First-principles data

MoMnO<sub>3</sub>F<sub>3</sub> (space group P1) / r²SCAN+U / bulk modulus: 33 GPa
YMg2Ni (space group Cmcm) / PBE / net moment: 0.00 μB per atom